When a C atom (in C3H9Si; bonded to 3 H and Si; one of 3 alike) of the adsorbed product of the step O-H* + SiMe3(NMe2) → O-SiMe3* + HNMe2 on α-quartz SiO2(10-10) with 7.6 vicinal silanols per nm² (coverage 0.76 per nm²) is calculated with r2SCAN ΔSCF on r2SCAN+rVV10 geometries (remark: not checked against measurements; the product may have lower forms), the ΔBE(C 1s) vs. C bonded to 3 H and 1 Si in Me3SiNMe2(g) is -0.17 eV.